Computed values

According to HSEsol, Hf4CrC2N3 [I4mm] (on the lattice of Ti4CrC2N3) has a density of states within about 0.2 eV of the Fermi level of 0.212 states/eV per atom, a spin polarisation near the Fermi level of 22.88 % and a largest spin moment on one atom of 2.195 μB.
According to r2SCAN+rVV10, BaO$_{6}$SnV$_{2}$ [P4/mmm] has a density of states within about 0.2 eV of the Fermi level of 0.302 states/eV per atom, a spin polarisation near the Fermi level of 99.73 % and a largest spin moment on one atom of 1.081 μB.
At the WC level, MoAu5 [Cmmm] (remark: not the ground state) shows a density of states within about 0.2 eV of the Fermi level of 0.755 states/eV per atom, a spin polarisation near the Fermi level of -12.53 % and a largest spin moment on one atom of 1.502 μB.
According to r2SCAN+rVV10, Re$_{2}$S$_{2}$SeTe [Pm] has a density of states within about 0.2 eV of the Fermi level of 0.304 states/eV per atom.